DFT-PBE gives face-centered cubic columbium a D(E) averaged from about 0.2 eV below to about 0.2 eV above E_F of 1.535 states/eV per atom, an avg. Fermi velocity v_F of 4.890 10⁵ m/s and a relative energy E_rel (reference: P6/mmm structure) of 122.4 meV/atom.

DFT-r2SCAN gives ordered Ca0.5Sr0.5TiO3 [P4/mmm] (at 3 GPa) (remark: doubtful) a hole effective mass m_h* harmonically averaged over directions of 1.141 m_0.

DFT-PBE gives Ni2In-type SnMn2 [P6_3/mmc] a D(E) averaged from about 0.2 eV below to about 0.2 eV above E_F of 0.625 states/eV per atom and a maximum spin magnetic moment on a single atom of 3.027 μ_B.

PET-OMat-S (machine-learned potential) predicts that In2SrSi2 [P4mm] has an elastic constant C11 of 60.75 GPa, an elastic constant C12 of 27.21 GPa, an elastic constant C13 of 23.28 GPa, an elastic constant C33 of 52.02 GPa and an elastic constant C44 of -10.36 GPa.